First-principles data

crystal; space group; functional; density of states within about 0.2 eV of the Fermi level [states/eV per atom]
Hf2Zr3Ga intermetallic; P4/mmm; hybrid DFT (HSE06); 0.908